Within vdW-DF-C09, RbAgO2 (C2/c, #15) (remark: doubtful: it includes the strain energy of another functional's geometry) is found to have a formation energy per atom of -0.8 eV/atom. Within DFT (r2SCAN), FeCo2Pt5Ni2 (P4/mmm, #123) is found to have a formation energy per atom of -0.2 eV/atom. Within hybrid DFT (HSE06), HfZr5AlAs2 (Amm2) is found to have a formation energy per atom of -0.8 eV/atom. Ta2Co3Au2 (R-3m, #166) was studied in DFT (r2SCAN) (remark: doubtful: a missing or small moment may come from starting with too little spin, or none), where its formation energy per atom equals 0.0 eV/atom.